Ag2IrGa in P2/m by DFT (r2SCAN) -> volume 16 Å³/atom
KFeO2 in I-42d by DFT (r2SCAN) -> density 3.38 g/cm³, energy above competing phases 7 meV/atom, cohesive energy 4.60 eV/atom